Calculations on [Ni(CH<sub>2</sub>N<sub>5</sub>)<sub>2</sub>(H<sub>2</sub>O)<sub>4</sub>] (solvent: water) (octahedral, triplet, ligand bound by 2 ring N; ligand, in any protonation state: 5-aminotetrazolate) with ωB97M-V/SMD//B3LYP-D4 with no outer waters yield an IAO net charge q(Ni) of 1.35 e, a mean intrinsic atomic orbital charge per 5-aminotetrazolate ligand of -0.79 e, a mean IAO charge of the aqua ligands of 0.06 e, an IAO charge on the most positive H of 0.431 e and a spin population ρ<sub>s</sub>(Ni) of 1.75. Calculations on [Ni(C<sub>5</sub>H<sub>7</sub>O<sub>2</sub>)(OH)(H<sub>2</sub>O)<sub>3</sub>] (solvent: water) (octahedral, triplet, ligand bound by 2 carbonyl O; ligand, in any protonation state: acetylacetonate) with ωB97M-V/SMD//B3LYP-D4 with no outer waters yield an IAO net charge q(Ni) of 1.37 e, an intrinsic atomic orbital charge on the acetylacetonate ligand of -0.75 e, a mean IAO charge of the aqua ligands of 0.05 e, a hydroxide ligand IAO charge of -0.77 e, an IAO charge on the most positive H of 0.428 e and a spin population ρ<sub>s</sub>(Ni) of 1.76. Calculations on aqueous [Ni(H2PO4)(H2O)5]⁺ (octahedral, triplet, ligand bound by 1 phosphoryl O, protonated at phosphoryl O ×2; ligand, in any protonation state: phosphate) with ωB97M-V/SMD//B3LYP-D4 with no outer waters yield an IAO net charge q(Ni) of 1.40 e, an IAO charge on the H<sub>2</sub>PO<sub>4</sub> ligand of -0.77 e, a mean IAO charge of the aqua ligands of 0.07 e, an IAO charge on the most positive H of 0.438 e and a spin population ρ<sub>s</sub>(Ni) of 1.78. Calculations on Ni(C<sub>7</sub>H<sub>5</sub>N<sub>2</sub>)(H<sub>2</sub>O)<sub>5</sub>⁺ (aq) (octahedral, triplet, ligand bound by 1 ring N; ligand, in any protonation state: benzimidazole) with ωB97M-V/SMD//B3LYP-D4 with no outer waters yield an IAO net charge q(Ni) of 1.38 e, an intrinsic atomic orbital charge on the benzimidazole ligand of -0.82 e, a mean IAO charge of the aqua ligands of 0.09 e, an IAO charge on the most positive H of 0.432 e and a spin population ρ<sub>s</sub>(Ni) of 1.77. With ωB97M-V/SMD//B3LYP-D4 with no outer waters, we obtain for the [Ni(C<sub>2</sub>H<sub>3</sub>N)(H<sub>2</sub>O)<sub>5</sub>]2+ cation in aqueous media (octahedral, triplet, ligand bound by 1 N; ligand, in any protonation state: acetonitrile) an IAO net charge q(Ni) of 1.41 e, an intrinsic atomic orbital charge on the acetonitrile ligand of 0.11 e, a mean IAO charge of the aqua ligands of 0.10 e, an IAO charge on the most positive H of 0.436 e and a spin population ρ<sub>s</sub>(Ni) of 1.78. With ωB97M-V/SMD//B3LYP-D4 with no outer waters, we obtain for Ni(NCS)(H<sub>2</sub>O)<sub>5</sub>⁺ (aq) (octahedral, triplet, ligand bound by 1 N; ligand, in any protonation state: thiocyanate) an IAO net charge q(Ni) of 1.40 e, an IAO charge on the NCS ligand of -0.85 e, a mean IAO charge of the aqua ligands of 0.09 e, an IAO charge on the most positive H of 0.435 e and a spin population ρ<sub>s</sub>(Ni) of 1.78. Calculations on [Ni(HO<sub>2</sub>)(OH)(H<sub>2</sub>O)<sub>4</sub>] (solvent: water) (octahedral, triplet, ligand bound by 1 O, protonated at O; ligand, in any protonation state: peroxide) with ωB97M-V/SMD//B3LYP-D4 with no outer waters yield an IAO net charge q(Ni) of 1.36 e, an IAO charge on the HO<sub>2</sub> ligand of -0.91 e, a hydroxide ligand IAO charge of -0.73 e, a mean IAO charge of the aqua ligands of 0.07 e, an IAO charge on the most positive H of 0.430 e and a spin population ρ<sub>s</sub>(Ni) of 1.75. Calculations on aqueous [Ni(C2H4NO2)2(H2O)2] (octahedral, triplet, ligand bound by 2 amine N and 2 carboxyl O; ligand, in any protonation state: glycinate) with ωB97M-V/SMD//B3LYP-D4 with no outer waters yield an IAO net charge q(Ni) of 1.34 e, a mean intrinsic atomic orbital charge per glycinate ligand of -0.75 e, a mean IAO charge of the aqua ligands of 0.08 e, an IAO charge on the most positive H of 0.429 e and a spin population ρ<sub>s</sub>(Ni) of 1.74.